First-principles data

Crystal & Symmetry & System & Method & Remark & Result \\
\hline
monoclinic HfO₂ & - & Re incorporated on the Hf sublattice (ReHf), spin-polarized, total moment 3 μB at charge state -2 and 2 μB at charge state -3, not the lowest-energy structure but a metastable one at charge state -3 & r2SCAN & one charge is never the lowest (negative U); the spin is unsure; one charge would lose its carrier to a band; the host also self-traps holes; such values missed their lab check & luminescence band width at 0 K for capture of a hole by the defect with charge -3 0.46 eV \\
alpha-quartz SiO₂ & - & O–H complex (Oᵢ–Hᵢ), spin-polarized, total moment 1 μB at charge state 0 and 0 μB at charge state -1, not the lowest-energy structure but a metastable one at charge state -1 & DD-r²SCAN & such values missed their lab check & emission linewidth at 0 K for electron capture by the 0 charge state 0.68 eV; luminescence band width at 0 K for capture of a hole by the defect with charge -1 0.68 eV \\
β-Si₃N₄ & - & Sb incorporated on the N sublattice (SbN), N site surrounded by 3 Si atoms averaging 1.74 Å away, m_tot(q = +4) = 0 μB, m_tot(q = +3) = 1 μB & DD-r²SCAN & it has rearranged away from the named sites; an unsure charge correction; such values missed their lab check & emission linewidth at 0 K for electron capture by the +4 charge state 0.52 eV \\
diamond cubic Si & Fd-3m & substitutional Sc impurity (ScSi), spin-polarized, total moment 0 μB at charge state +1 and 1 μB at charge state 0, not the lowest-energy structure but a metastable one at charge state 0 & HSE06 & it has rearranged away from the named sites; such values missed their lab check & emission linewidth at 0 K for electron capture by the +1 charge state 0.10 eV; luminescence band width at 0 K for capture of a hole by the defect with charge 0 0.11 eV \\
m-ZrO₂ & - & Te incorporated on the O sublattice (TeO), O site surrounded by 4 Zr atoms averaging 2.21 Å away, m_tot(q = +4) = 0 μB, m_tot(q = +3) = 1 μB & r2SCAN & it has rearranged away from the named sites; one charge is never the lowest (negative U); such values missed their lab check & emission linewidth at 0 K for electron capture by the +4 charge state 0.48 eV \\
4H-SiC & P63mc & Cl on C's site, on the hexagonal site of C, net spin 1 μB at charge 0 and 0 μB at charge -1 & DD-r²SCAN & such values missed their lab check & luminescence band width at 0 K for capture of a hole by the defect with charge -1 0.51 eV \\
wurtzite GaN & P6₃mc & vacancy–vacancy complex (VN–VGa), total spin moment of 1 μB in the -1 charge state and 0 μB in the -2 charge state & DD-r²SCAN & such values missed their lab check & emission linewidth at 0 K for electron capture by the -1 charge state 0.43 eV; luminescence band width at 0 K for capture of a hole by the defect with charge -2 0.38 eV \\